DFT results

[r2SCAN] NbIr₂Pt in #123 (remark: metallic, and in good metals electrons carry most of the heat): bulk over shear modulus = 1.81, longitudinal sound speed = 5.45 km/s, transverse sound speed = 3.08 km/s, mean sound speed = 3.42 km/s, Debye temperature = 413 K, minimum lattice thermal conductivity = 1.1 W/(m K)
[r2SCAN] Hf2CrMn3 in R-3m (remark: metallic, and in good metals electrons carry most of the heat): bulk over shear modulus = 0.95, longitudinal sound speed = 4.42 km/s, transverse sound speed = 2.93 km/s, mean sound speed = 3.21 km/s, Debye temperature = 383 K, minimum lattice thermal conductivity = 0.92 W/(m K)
[r2SCAN] CaNi₂In in #51 (remark: metallic, and in good metals electrons carry most of the heat): bulk over shear modulus = 1.88, longitudinal sound speed = 4.49 km/s, transverse sound speed = 2.50 km/s, mean sound speed = 2.79 km/s, Debye temperature = 317 K, minimum lattice thermal conductivity = 0.77 W/(m K)
[r2SCAN+rVV10] N in R-3c: bulk over shear modulus = 2.39, longitudinal sound speed = 2.08 km/s, transverse sound speed = 1.08 km/s, mean sound speed = 1.21 km/s, Debye temperature = 132 K, minimum lattice thermal conductivity = 0.32 W/(m K) [observed: N2 (solid): Debye temperature 70 K (calorimetric, fit at T near theta/2)]
[r2SCAN+rVV10] BaYAgTe₃ in #63: bulk over shear modulus = 1.96, longitudinal sound speed = 3.32 km/s, transverse sound speed = 1.83 km/s, mean sound speed = 2.04 km/s, Debye temperature = 191 K, minimum lattice thermal conductivity = 0.38 W/(m K)
[r2SCAN+rVV10] Bi4As3Te in Pm (remark: metallic, and in good metals electrons carry most of the heat): bulk over shear modulus = 2.89, longitudinal sound speed = 2.74 km/s, transverse sound speed = 1.34 km/s, mean sound speed = 1.50 km/s, Debye temperature = 145 K, minimum lattice thermal conductivity = 0.32 W/(m K)
[r2SCAN] Y₂ScGa₂ in #12 (remark: metallic, and in good metals electrons carry most of the heat): bulk over shear modulus = 1.69, longitudinal sound speed = 4.86 km/s, transverse sound speed = 2.79 km/s, mean sound speed = 3.10 km/s, Debye temperature = 319 K, minimum lattice thermal conductivity = 0.69 W/(m K)
[r2SCAN+U] Ni2Mn3Sb(PO4)6 in P1: bulk over shear modulus = 3.69, longitudinal sound speed = 7.02 km/s, transverse sound speed = 3.13 km/s, mean sound speed = 3.54 km/s, Debye temperature = 459 K, minimum lattice thermal conductivity = 1.4 W/(m K)